DFT results

Crystal & Case & Theory & Remark & Result \\
\hline
bare GaAs(110) & Cl atom (bonded to B; Cl-B 1.80 Å) of intact adsorbed BCl3, coverage 0.74 per nm² & r²SCAN ΔSCF on r²SCAN+rVV10 geometries & its lab check passed, but had no case like this & Cl 2p3/2 core ionization energy (relative to the vacuum level of the surface with no adsorbate, calibrated using one experimental peak) 204.13 eV \\
fluorinated wurtzite ZnO(10$\bar{1}$0) slab, 11.9 F per nm² & Cl atom (in Cl3Ti; bonded to Ti; one of 2 alike) of reacted TiCl4 (split into Cl3Ti (on F, O and Zn) and Cl (on Zn)), adsorbed at a surface density of 0.75 × 10¹⁴ per cm² & HSE06 ΔSCF on r²SCAN+rVV10 geometries & its lab check passed, but had no case like this; the surface is metastable, as it has a lower form; other products may be lower & Cl 2p3/2 core ionization energy (relative to the vacuum level of the surface with no adsorbate, calibrated using one experimental peak) 205.61 eV \\
clean bixbyite In$_{2}$O$_{3}$(111) surface & Cl atom (in Cl4Ta; bonded to Ta; one of 2 alike) of reacted TaCl5 (split into Cl4Ta (on In and O) and Cl (on In)), adsorbed at a surface density of 0.56 × 10¹⁴ per cm² & HSE06 ΔSCF on r²SCAN+rVV10 geometries & its lab check passed, but had no case like this; other products may be lower & Cl 2p3/2 core ionization energy (relative to the vacuum level of the surface with no adsorbate, calibrated using one experimental peak) 203.84 eV \\
clean Ta(110) surface & Cl atom (bonded to 3 Ta of the surface; one of 3 alike) of reacted SiCl4 (split into ClSi (on Ta) and 3 × Cl (on Ta)), adsorbed at a surface density of 0.81 × 10¹⁴ per cm² & RPBE ΔSCF on r²SCAN+rVV10 geometries & its lab check passed, but had no case like this; other products may be lower & Cl 2p3/2 BE (vs. E$_{F}$, one-point calibration to experiment) 199.67 eV \\
clean Ir(111) surface & Cl atom (bonded to 3 Ir of the surface) of the adsorbed product of the step MoCl5 → MoCl4* + Cl*, adsorbed at a surface density of 0.98 × 10¹⁴ per cm² & PBEsol ΔSCF on r²SCAN+rVV10 geometries & its lab check passed, but had no case like this; the product may have lower forms & Cl 2p3/2 BE (vs. E$_{F}$, one-point calibration to experiment) 198.81 eV \\
AlN (10$\bar{1}$0) face with all top aluminum sites singly occupied by NH$_{2}$ and all top nitrogen sites singly occupied by hydrogen & Cl atom (bonded to Al; accepting 3 H bonds from N; one of 2 alike) of intact adsorbed AlCl3, adsorbed at a surface density of 1.08 × 10¹⁴ per cm² & r²SCAN ΔSCF on r²SCAN+rVV10 geometries & its lab check passed, but had no case like this & Cl 2p3/2 core ionization energy (relative to the vacuum level of the surface with no adsorbate, calibrated using one experimental peak) 202.16 eV \\
α-cristobalite SiO$_{2}$(101) with a surface NH$_{2}$ density of 4.9 nm⁻² & Cl atom (bonded to Hf; one of 4 alike) of intact adsorbed HfCl4, adsorbed at a surface density of 0.61 × 10¹⁴ per cm² & r²SCAN ΔSCF on r²SCAN+rVV10 geometries & its lab check passed, but had no case like this; one of several forms of this termination; the surface is metastable, as it has a lower form & Cl 2p3/2 core ionization energy (relative to the vacuum level of the surface with no adsorbate, calibrated using one experimental peak) 203.07 eV \\
Si(110), with one H on each top Si atom & Cl atom (bonded to Si of the surface; one of 2 alike) of reacted Cl2 (split into 2 × Cl (on Si)), coverage 0.80 per nm² & r²SCAN ΔSCF on r²SCAN+rVV10 geometries & other products may be lower & Cl 2p3/2 core ionization energy (relative to the vacuum level of the surface with no adsorbate, calibrated using one experimental peak) 203.93 eV \\